When LaIrH6 (R-3m) is calculated with GGA-PBEsol, the volume is 9 Å³/atom.

When Rb2TaSCl5 (I4mm) is calculated with GGA-PBEsol, the single-crystal elastic constant C33 is 18.15 GPa, the single-crystal elastic constant C44 is 7.45 GPa, the polycrystalline Poisson's ratio ν (Hill average) is 0.276, the longitudinal acoustic velocity (polycrystalline average) is 2.440 km/s, the polycrystalline shear wave velocity is 1.357 km/s and the Θ_D (elastic) is 148.5 K.

When BaLa2YRu (P4/mmm) is calculated with GGA-PBEsol, the near-Fermi-level density of states (DOS, window half-width ≈ 0.2 eV) is 1.276 states/eV per atom, the Voigt–Reuss–Hill shear modulus is 18.46 GPa, the Hill-averaged Young's modulus is 48.16 GPa, the single-crystal elastic constant C11 is 72.11 GPa, the single-crystal elastic constant C12 is 27.06 GPa and the single-crystal elastic constant C13 is 25.28 GPa.

When hexagonal diamond Sn (P63/mmc) (-1% biaxial strain in the (0001) plane) is calculated with r²SCAN, the lowest q = 0 optical phonon frequency ν_opt (minus sign if imaginary) is 29.01 cm^-1.

We ran GGA-PBEsol on SrMgS4 (I222) and found that its enthalpy of formation is -1.1 eV/atom.

We ran DFT-LDA on LaY2Cd (P4/mmm) and found that its near-Fermi-level density of states (DOS, window half-width ≈ 0.2 eV) is 1.282 states/eV per atom and its avg. Fermi velocity v_F is 2.597 10⁵ m/s.

When Zr3SSe5 (P3m1) (biaxial ε_∥ = +2%, (0001) plane) is calculated with rVV10, the computed lowest direct bandgap is 0.748 eV.

We ran r2SCAN+D3(BJ)-ATM+SOC on Rb2ScCl5 (P4/mmm) and found that its enthalpy of formation is -2.4 eV/atom.